First-principles data

| Formula | Space group | Case | Theory | Calculated minimum direct band gap [eV] |
|---|---|---|---|---|
| InAl₅N₄As₂ | R3 | biaxially strained by +2.4% in the (0001) plane, cell otherwise fixed | HSE06 | 2.250 |